Crystal  Symmetry  Case  Method  Remark  Result
interstitial H near the Si0.5Ge0.5/Si(001) interface, with the Si0.5Ge0.5 pseudomorphic  -  z = 7.4 Å into Si0.5Ge0.5 from interface 1, at charge +1 1 Ge and 1 Si neighbours, at charge -1 1 Si neighbours  HSE06  one site in one model  net magnetic moment (spin only) in charge state +1 0.00 μB; d_min of the H atom (bond to Si, q = +1) 1.571 Å; IAO charge on the hydrogen atom (q = +1) -0.10 e
the gas-phase dissociation GaMe(NHtBu) → GaMe + NHtBu  -  -  ωB97M-V//ωB97X-D3(BJ)  not checked against measurements  bond dissociation energy (BDE) at 0 K 1.79 eV
non-crystalline HfO2 with 6.7 surface OH groups per square nanometer  -  reaction O-H* + Ru(EtCp)2 → O-Ru(EtCp)* + EtCpH (Ru(EtCp)2 = bis(ethylcyclopentadienyl)ruthenium) at a full inhibitor layer of 3-hexyne (bound by hexyne + H* → C6H11*; 2.5 per nm²), less one molecule per cell,, A = 1.19 nm², P = 10 Pa  transition-state theory on r2SCAN+rVV10  not checked against measurements; crowded by its periodic images; from a constrained structure, not a true saddle; one patch of a glass that a learned potential made; with estimated vibrations  activation energy of the reaction from the adsorbed state, from the local Arrhenius slope at 250 °C 2.30 eV; log10 of the pre-exponential factor for the reaction from the adsorbed state in s⁻¹ at 250 °C 12.5; log10 of the first-order rate constant for reaction of the adsorbed species, in s⁻¹, at 250 °C -9.7
gas-phase bond cleavage in B(CF3)Cl2⁻ yielding B(CF3)Cl + Cl⁻  -  -  ωB97M-V//ωB97X-D3(BJ)  not checked against measurements  0 K dissociation energy 2.75 eV
reaction H2* → 2 H* on Ru/Si-terminated CsCl-type RuSi(110)  -  -  r2SCAN+rVV10//rev-vdW-DF2  not checked against measurements  reaction energy relative to isolated adsorbed species, without coadsorbate interactions -0.07 eV
single Ru adatom on Cu(111) with 0.25 ML Bi substituted into the top layer  -  -  r2SCAN+rVV10  this method missed its lab check on metal adatoms; the adatom is metastable, as it's lower once it enters or rearranges the surface; functionals disagree on its spin; the added element's arrangement is assumed  adatom adsorption energy, E_ads = E(slab+atom) − E(slab) − E(atom) -3.809 eV
CsCl-type RhHf  -  r2SCAN-optimized geometry  GGA-PBEsol  the lattice has imaginary phonons at 295 K in one or more functionals  ballistic-limit conductance per cross-sectional area, current crossing the (001) plane 1.13 ×10¹⁵ S/m²; ballistic-limit conductance per cross-sectional area, current crossing the (110) plane 1.22 ×10¹⁵ S/m²; ballistic-limit conductance per cross-sectional area, current crossing the (111) plane 1.26 ×10¹⁵ S/m²
iridium  Fm-3m  free-standing (100) slab, 1.16 nm thick,, slab of 6 atomic layers, ordered F adlayer (6.7 atoms/nm²) on the top surface  r²SCAN  -  N(E_F) per atom of the conductor 0.893 states/(eV atom)
Si(100)-(2×1):H surface (one H per dimer atom) after substitution of Cl for H at 5.1 sites/nm²  -  recoil ejection of SiCl from the surface, COM kick to SiCl along the outward normal, 3 Si-Si bonds to slab, group's Si at depth 1.93 Å from topmost atom, A_cell = 1.18 nm², T = 0 K  RPBE on r2SCAN geometries  the same calculation in r2SCAN missed its lab check on differences between elements' cohesive energies  energy to remove a neutral SiCl fragment to infinity without any relaxation 5.43 eV
2D NbOCl2 (monolayer, NbOI2 prototype)  -  at -2% strain along the halogen-bridged axis with the other axis held, uniform polarization reversal at fixed lattice  GGA-PBEsol  not checked against measurements  switching barrier 21.57 meV per 8-atom cell
bare Mo(110)  -  reaction MoO2Cl2 → MoO2Cl* + Cl* at a full inhibitor layer of chlorotrimethylsilane (bound by SiMe3Cl → SiC3H9* + Cl*; 2.0 per nm²), 1.54 nm² cell  r2SCAN+rVV10  not checked against measurements; an unconfirmed saddle; the inhibitors move aside, over an unknown barrier  ΔE_TS (vs. separated reactants) -4.00 eV; barrier height measured from the adsorbed state 0.15 eV
gaseous c-C4H6F2  -  name: 1,1-difluorocyclobutane  ωB97X-D3(BJ)  -  charge on each fluorine atom by Hirshfeld partitioning -0.10 e; q_Hirshfeld of the C atom not bonded to H 0.12 e; lowest CH2 Hirshfeld group charge 0.02 e; most positive CH2 group charge (Hirshfeld) 0.03 e
4H-carborundum  -  S_Si, Si(k) site, total magnetization 1 μ_B (q = -1) and 0 μ_B (q = -2)  DD-r2SCAN  -  generalized coordinate change ΔQ, charge states -1/-2 1.02 amu^½ Å; ΔR_max between charge states -1 and -2 0.21 Å
surface step cyclo[CH(SiI)CHCHCHCH]* → (Cp)* + SiI* on the Si-terminated C54-TiSi2(111) surface  -  -  RPBE//rev-vdW-DF2  -  E_a from the adsorbed reactant 0.61 eV
a-SiO2 surface covered with fluorine at 4.1 atoms/nm²  -  reaction SiMe3(NMe2) → SiMe3* + NMe2* (opening one of the surface's Si-O bonds; SiMe3(NMe2) = (dimethylamino)trimethylsilane), A = 1.45 nm², P = 10 Pa  transition-state theory on HSE06-D3(BJ)//r2SCAN+rVV10  r2SCAN+rVV10 missed its lab check on sticking probabilities; an unconfirmed saddle; one patch of a glass that a learned potential made; the slab has a lower form; with estimated vibrations  log₁₀ of the net reaction rate per surface site (s⁻¹) at 150 °C, side reactions ignored -9.4; log₁₀ of the net reaction rate per surface site (s⁻¹) at 250 °C, side reactions ignored -8.2; log₁₀ of the net reaction rate per surface site (s⁻¹) at 350 °C, side reactions ignored -7.5; log₁₀ of the net reaction rate per surface site (s⁻¹) at 450 °C, side reactions ignored -7.0
gas-phase ion-pair formation e⁻ + BCl3(PMe3) → BCl3⁻ + PMe3⁺ + e⁻  -  -  B2GP-PLYP-D3(BJ)//ωB97X-D3(BJ)  not checked against measurements  thermodynamic threshold (T = 0 K) 8.55 eV
h-BN-like AlN with 50% Sc substitution on the cation sublattice, layers constrained to be planar  -  zero stress, one Al24Sc24N48 special quasirandom structure (SQS)  HSE06 on r2SCAN+rVV10 geometries  not checked against measurements  VBM relative to wurtzite, aligned at the anions 0.91 eV; CBM relative to wurtzite CBM (aligned at the anions) -0.49 eV
the gas-phase reaction GeH3(NH2) → GeH2 + NH3  -  -  CCSD(T)//PBE0-D3(BJ)  not checked against measurements  enthalpy of activation, ΔH‡, at T = 298 K for one step 240.4 kJ mol⁻¹
reaction NH* + O* → OH* + N* on Ni/Si-terminated NiSi(111)  -  -  rev-vdW-DF2  not checked against measurements  reaction energy relative to isolated adsorbed species, without coadsorbate interactions 0.67 eV
surface reaction RuO(CH2CHCHCH2)_ads → RuO_ads + CH2CHCHCH2_ads over Ru(10-15)  -  -  harmonic transition-state theory on optB88-vdW//rev-vdW-DF2  the same calculation in rev-vdW-DF2 missed its lab check on barriers; a bond is so stretched that an adsorbate may be little more than its pieces; the path may not begin at the reactant's pose; no saddle, as the path falls straight to the products  log10 of the forward rate constant in s⁻¹ at 200 °C 10.3; log10 of the forward rate constant in s⁻¹ at 300 °C 10.6; log10 of the forward rate constant in s⁻¹ at 400 °C 10.8
perovskite-phase SrTiO3  -  pseudomorphic (110) film on SrMoO3, P1 symmetry  DD-PBE0 on r2SCAN+rVV10 geometries  not checked against measurements; its symmetry isn't settled  theoretical band gap E_g 3.64 eV
NH2/NH-terminated amorphous Si3N4 (4.3 NH2/nm², 4.3 NH/nm²)  -  reaction Ru(tmm)(CO)3 → Ru(tmm)(CO)2* + CO (Ru(tmm)(CO)3 = tricarbonyl(trimethylenemethane)ruthenium) at a full inhibitor layer of pivalic acid (bound by tBuCOOH + NH2* → C5H9O2* + NH3; 3.4 per nm²), less one molecule per cell,, A = 1.16 nm², P = 10 Pa  transition-state theory on ωB97M-V//r2SCAN+rVV10  not checked against measurements; an unconfirmed saddle; its edge-sharing tetrahedra may be unusually reactive; one patch of a glass that a learned potential made; the slab has a lower form; with estimated vibrations  log10 of the first-order rate constant for reaction of the adsorbed species, in s⁻¹, at 250 °C -11.8
gas-phase dissociative ionization e⁻ + GaH2(SMe) → GaH2⁺ + SMe + 2 e⁻  -  -  ωB97M-V//ωB97X-D3(BJ)  not checked against measurements  thermodynamic threshold (T = 0 K) 10.48 eV
InGaZnO4  P2/m  Mg on Zn's site next to interstitial F, Ga and Zn ordered in rows, charge 0, spin 1/2, about C1 symmetry, nucleus: O with 1 Ga at 1.88 Å and 2 Zn at 1.97 to 2.02 Å, 2.27 Å from the atom with the most spin  PBEsol on HSE06 geometries  a lower, rearranged state exists  ¹⁷O A_iso -54.2 MHz; oxygen-17 anisotropic hyperfine constant b, defined by A∥ = a + 2b -51.1 MHz; e²qQ/h for ¹⁷O -4.07 MHz; net unpaired spin inside the atomic Voronoi polyhedron 0.322 electrons